Calculated properties

compound  case  theory  remark  net Ru growth per cycle (100 °C) [atoms/nm²]  net Ru growth per cycle (200 °C) [atoms/nm²]
thermal ALD of Ru on the Ru(0001) surface from cyclopentadienyl ethyl(dicarbonyl)ruthenium and O2  doses: 10 Pa for 2 s then 100 Pa for 10 s, with 5 s purges  a mean-field microkinetic model on optB88-vdW//rev-vdW-DF2 (worse than guessing on published processes)  this model missed its lab check; the model has no sink for the precursor's carbon, so any that stays limits growth; no growth of Ru, with solid RuO2 favoured; that may be false, as this functional puts deposition too far uphill  0.00  0.00